First-principles data

Ca5Au3 in I4/mcm by r2SCAN+rVV10 => energy of formation -0.68 eV/atom
orthorhombic Ba3 O1 in Cmme by r2SCAN (remark: the magnetic order is undecided) => largest atomic moment 0.13 μB, magnetisation 0.02 T
tetragonal Cu1 Nb1 Ti1 in P4/nmm by r2SCAN => density 7.32 g/cm³, energy above competing phases 20 meV/atom, cohesive energy 5.06 eV/atom, states at Fermi level 0.88 per eV per atom
tetragonal Cu2 Sc1 Si2 in I4/mmm by Meep, on r2SCAN => wire-grid extinction ratio at 193 nm 19.3 dB, wire-grid transmittance at 193 nm 32 %
tetragonal Sr2IrO4 (distrontium iridium tetroxide) in I4/mmm by r2SCAN (remark: the magnetic order is undecided) => net moment 0.13 μB/atom; vs measured: Sr2IrO4 (I41/acd): saturation moment per atom = 0.0071 μB (polycrystal, 5 K, weak ferromagnet, moment at 70 kOe, vibrating sample magnetometer)
orthorhombic Ag1 In1 Mg2 Se4 in Pmn21, temperature: 300 by HSE06 => lattice thermal conductivity along c at 300 K by the Boltzmann equation in HSE06 2.68 W/(m K)
Li7NbO6 in R3 by HSE06 => lattice thermal conductivity along a at 300 K by the Boltzmann equation in HSE06 3.05 W/(m K), lattice thermal conductivity along b at 300 K by the Boltzmann equation in HSE06 3.05 W/(m K), lattice thermal conductivity along c at 300 K by the Boltzmann equation in HSE06 4.22 W/(m K), free path beyond which half of the heat is carried at 300 K by the Boltzmann equation in HSE06 16.9 nm, mean lattice thermal conductivity with one isotope of each element at 300 K by the Boltzmann equation in HSE06 3.45 W/(m K), share of the heat-carrying phonons' scattering that is by four-phonon collisions at 300 K by the Boltzmann equation in HSE06 9.5 %
cubic Mo1 Ta2 Ti1 in F-43m by r2SCAN, from the optical spectrum => plasma energy of the free electrons 7.64 eV
tetragonal B1 Co5 Si2 in I4/mcm by r2SCAN => largest atomic moment 1.44 μB, magnetisation 0.76 T, size of the spin polarisation at Fermi level 35 %
tetragonal HoCrO4 (holmium chromate(V)) in I41/amd by HSE06 with independent particles, at long wavelengths => long-wave birefringence by independent particles on HSE06's bands 0.188, long-wave refractive index by independent particles on HSE06's bands 2.09
cubic Ga1 Se4 Ta4 Te4 in F-43m by r2SCAN+rVV10 => spin polarisation of the current, negative for the minority spin 15 %, root-mean-square Fermi velocity 0.81 10⁵ m/s, lowest plasma frequency of any direction 0.63 eV, resistivity times mean free path 116.9 10⁻¹⁶ Ω m², resistivity times mean free path, along the best axis 116.9 10⁻¹⁶ Ω m², resistivity times mean free path, along the worst axis 116.9 10⁻¹⁶ Ω m²
tetragonal Ca1 La2 Se4(211) surface in I-42d by r2SCAN+rVV10 => surface energy 0.80 J/m2